Simulation summary

| Formula | Space group | Theory | Energy of mixing from YVO4 and YNbO4 in the I41/amd structure [meV/atom] |
|---|---|---|---|
| VNbY2O8 | I-4m2 | DFT (PBEsol) | 1.179 |